DFT results

monoclinic MnNi2PdPt (No. 11)
functional: r2SCAN + SOC
orbital magnetic moment of manganese with spins along [1 0 0.42]: 0.023 Bohr magnetons
orbital magnetic moment of palladium with spins along [1 0 0.42]: 0.010 Bohr magnetons
orbital magnetic moment of platinum with spins along [1 0 0.42]: 0.099 Bohr magnetons
orbital moment μ_L of Mn for b-axis magnetisation: 0.022 Bohr magnetons
orbital moment μ_L of Pd for b-axis magnetisation: 0.013 Bohr magnetons
orbital moment μ_L of Pt for b-axis magnetisation: 0.088 Bohr magnetons

cubic TaFeIrGa (No. 216)
functional: r2SCAN + SOC
orbital magnetic moment of iron with spins along c: 0.055 Bohr magnetons
orbital magnetic moment of iridium with spins along c: 0.030 Bohr magnetons
m_orb(Fe) for M ∥ a: 0.041 Bohr magnetons
m_orb(Ir) for M ∥ a: 0.009 Bohr magnetons

trigonal CrTeS (No. 156)
functional: r2SCAN + SOC
orbital magnetic moment of chromium with spins along c: -0.011 Bohr magnetons
orbital magnetic moment of tellurium with spins along c: 0.011 Bohr magnetons
m_orb(Cr) for M ∥ a: 0.011 Bohr magnetons
m_orb(Te) for M ∥ a: 0.019 Bohr magnetons

tetragonal PdPt2 (No. 139)
functional: r2SCAN + SOC
orbital magnetic moment of palladium with spins along c: 0.017 Bohr magnetons
orbital magnetic moment of platinum with spins along c: 0.069 Bohr magnetons
m_orb(Pd) for M ∥ a: -0.010 Bohr magnetons
m_orb(Pt) for M ∥ a: 0.091 Bohr magnetons

orthorhombic MnFe5Ni6 (No. 65)
functional: r2SCAN + SOC
orbital magnetic moment of manganese with spins along c: 0.012 Bohr magnetons
m_orb(Mn) for M ∥ a: 0.013 Bohr magnetons

trigonal Zn2MnTe3 (No. 156)
functional: r2SCAN + SOC
orbital magnetic moment of manganese with spins along [0.50 1 −0.79]: 0.030 Bohr magnetons
m_orb(Mn) for M ∥ a: 0.026 Bohr magnetons

tetragonal TiVMnN (No. 107)
functional: r2SCAN + SOC
orbital magnetic moment of manganese with spins along c: 0.012 Bohr magnetons
m_orb(Mn) for M ∥ a: 0.007 Bohr magnetons

FeBe5 (F-43m)
functional: r2SCAN + SOC
orbital magnetic moment of iron with spins along c: 0.062 Bohr magnetons
m_orb(Fe) for M ∥ a: 0.070 Bohr magnetons